{"formula": "HfMnAs2", "sg": "#164", "case": "As-site P (P_As) (next to 3 Hf and 3 Mn), substituted fraction x = 1/16", "xc": "DFT-r2SCAN", "substitution energy [eV]": -0.23}
{"formula": "AlPtMo6", "sg": "#115", "xc": "optB88-vdW", "DOS within ~0.4 eV of E_F [states/eV per atom]": 0.767}
{"formula": "Al2ZnBa2", "sg": "#12", "case": "Zn-site Au (Au_Zn), substituted fraction x = 1/7", "xc": "BEEF-vdW", "DOS within ~0.4 eV of E_F [states/eV per atom]": 0.779}
{"formula": "Rh6In3B2Sn2", "sg": "#189", "case": "neutral In-on-Rh antisite (In_Rh), 26-atom host supercell", "xc": "DFT-r2SCAN", "maximum change in position of a host atom [Å]": 0.269}
{"formula": "Ir2Nb2Mg", "sg": "#127", "xc": "PBEsol+DMFT", "largest paramagnetic-state d-shell local moment at long times [μB]": 0.124, "maximum short-time (τ = 0) d-shell moment [μB]": 1.742, "quasiparticle mass enhancement": 1.082}
{"formula": "Fe5Co2Pd2Ni", "sg": "P4/mmm", "case": "Cr substituting for Fe (next to 4 Co, 4 Fe and 4 Pd), 20% Cr", "xc": "DFT-r2SCAN", "remark": "doubtful: it relaxed to a cell whose proportions differ from the given one's by over 8%", "DOS within ~0.4 eV of E_F [states/eV per atom]": 0.714, "spin polarization near E_F [%]": -20.02, "net spin magnetisation per cell [μB]": 19.47, "max. atomic spin moment m_s [μB]": 3.251}
{"formula": "copper(II) metasilicate", "sg": "#51", "case": "Cu-site Li (Li_Cu), substituted fraction x = 1/8", "xc": "LDA+U", "remark": "not the ground state", "net spin magnetisation per cell [μB]": 6, "max. atomic spin moment m_s [μB]": 0.677}
{"formula": "BaNiGa2", "sg": "Cmcm", "case": "(001) surface, 14.1 Å film", "xc": "DFT-HSE06", "calculated bandgap [eV]": 0.00}
{"formula": "ordered CdS0.375Se0.625", "sg": "#156", "case": "Se-site As (As_Se) (site 2 of 5), substituted fraction x = 1/15", "xc": "DFT-PBEsol", "substitution energy [eV]": 2.04}
{"formula": "AlIn6Sb7", "sg": "#119", "case": "neutral vacant In site (Va_In) (site 2 of 3), 28-atom cell, μ_i = μ_i(pure element)", "xc": "optB88-vdW", "remark": "doubtful: it includes the strain energy of another functional's geometry", "E_f [eV]": 1.83}
{"formula": "AlRh2Sc3", "sg": "#123", "case": "neutral vacant Rh site (Va_Rh), 24-atom host supercell", "xc": "HISS", "DOS within ~0.4 eV of E_F [states/eV per atom]": 0.379}
{"formula": "GaPd4Y5(110) slab", "sg": "#123", "case": "9.8 Å thick", "xc": "DFT-r2SCAN", "DOS within ~0.2 eV of E_F [states/eV per atom]": 0.570}
{"formula": "GaHgTeI", "case": "Ga-site Ge (Ge_Ga) in a sheet, substituted fraction x = 1/9", "xc": "DFT-HSE06", "calculated largest gap near E_F [eV]": 1.068, "max. atomic spin moment m_s [μB]": 0.142}
{"formula": "InScKCsO4", "sg": "#2", "xc": "SevenNet-l3i5 (machine-learned potential)", "polycrystalline shear wave velocity [km/s]": 2.866, "Debye temperature from elastic wave velocities [K]": 378.1}
{"formula": "D019 PtCo3", "case": "neutral vacant Pt site (Va_Pt), 24-atom host supercell", "xc": "PBEsol+DMFT", "largest paramagnetic-state d-shell local moment at long times [μB]": 1.119, "maximum short-time (τ = 0) d-shell moment [μB]": 1.740}
{"formula": "Ga2ScLa(110) slab", "sg": "#225", "case": "12.5 Å thick", "xc": "r²SCAN+SOC", "DOS within ~0.2 eV of E_F [states/eV per atom]": 0.662}